## hexagonal InGaO₃
G0W0@r²SCAN results
onset of fast impact ionization (II) by conduction electrons in one-shot GW: 11.6 eV
onset energy of fast impact ionization for holes (G0W0): 11.6 eV
one-shot GW lifetime of electrons 15 eV above the bottom of the conduction band: 3.50 fs
one-shot GW band gap adopted for the impact-ionization rate calculation: 3.65 eV
measured: InGaO3 (β-Ga2O3 type, C2/m): band gap 3.3 eV (approximate)